With r2SCAN+rVV10 shifted to the HSE06 gap, we obtain for Br2ClNd (space group #63) (remark: 4f levels left out) an E_onset (direct absorption, α = 1/μm) of 4.66 eV, a calculated offset of the absorption onset above the band gap of 0.53 eV, an E_onset (direct absorption, α = 10/μm) of 5.08 eV, a direct optical absorption coefficient α at λ = 589 nm of 0.00 per μm and an ideal PCE at 0.5 μm absorber thickness (direct transitions only) of 0.0 %.

Calculations on Ba2LaO6Ta (space group #12) with r2SCAN shifted to the HSE06 gap yield an E_onset (direct absorption, α = 1/μm) of 5.40 eV, a calculated offset of the absorption onset above the band gap of 0.29 eV, an E_onset (direct absorption, α = 10/μm) of 5.95 eV, a direct optical absorption coefficient α at λ = 589 nm of 0.00 per μm and an ideal PCE at 0.5 μm absorber thickness (direct transitions only) of 0.0 %.